Calculated properties

At the r²SCAN level, LuTaO4 (space group I4_1/amd) shows a ρ of 8.26 g/cm³ and a crystal binding energy relative to isolated atoms of 7.31 eV/atom. Measurements on LuTaO4 (phase not stated) find a density of 9.75 g/cm³.
According to r²SCAN, Sc3Se8 (space group R-3) has a net spin moment of 0.00 μ_B/atom.
According to r²SCAN, La2ZnPtO6 (space group P21/c) has an isotopically pure average lattice thermal conductivity at 300 K (r2SCAN, BTE) of 4.06 W/m·K and a Γ_4ph/Γ_total of heat-carrying phonons at 300 K (r2SCAN, BTE) of 6 %.
At the r²SCAN level, YbB2 (space group P6/mmm) shows a ρ of 9.32 g/cm³, an E_hull (compound itself excluded from the hull) of 16 meV atom⁻¹, a crystal binding energy relative to isolated atoms of 5.30 eV/atom and a total DOS at the Fermi energy of 1.57 per eV per atom. Experimentally, it has a density of 9.47 g/cm³ (hexagonal, theoretical (X-ray) density).
At the HSE06 level, CaMnZnP2 (space group P3m1) shows a calculated smallest valence-to-conduction band separation at the same k-point of 1.71 eV.
At the r²SCAN level, FePTe (space group P2_1/c) shows a net spin moment of 0.00 μ_B/atom.
According to HSE06, LiF (space group Cmc2_1) has a calculated band gap of 9.86 eV. In the lab, LiF (Fm-3m) shows a band gap of 13.6 eV (direct, at zone centre).
According to G0W0 from r2SCAN, Hg2CdCl2F4 (space group P-3m1) has a smallest direct energy gap from single-shot GW with r²SCAN orbitals and eigenvalues of 3.78 eV and an Eg,dir − Eg (G0W0 on r2SCAN) of 0.00 eV.
According to r²SCAN, Ni2PtSi (space group I4/mcm) has a ρ of 11.83 g/cm³, an E_hull (compound itself excluded from the hull) of 19 meV atom⁻¹, a crystal binding energy relative to isolated atoms of 5.40 eV/atom and a total DOS at the Fermi energy of 0.27 per eV per atom.
At the r²SCAN level, RbMoO3F (space group P2) shows a cell volume per atom of 17.2 Å³ per atom.
According to HSE06, KTaWO6 (space group Ima2) has a calculated band gap of 4.75 eV.
At the r²SCAN level, CuTh2(PO4)3 (space group C2/c) shows a net spin moment of 0.00 μ_B/atom.
According to r²SCAN, NaMgIn2 (space group P4/nmm) has an enthalpy of formation of -0.16 eV/atom.
According to r²SCAN, RaAgAu (space group P6_3/mmc) has a net spin moment of 0.00 μ_B/atom.
At the optB86b-vdW level, KTa3Te6 (space group C2/m) shows a ρ of 7.55 g/cm³ and a total DOS at the Fermi energy of 0.236 per eV per atom.
According to r²SCAN, CaCu2ThS4 (space group P-3m1) has a cell volume per atom of 21.4 Å³ per atom.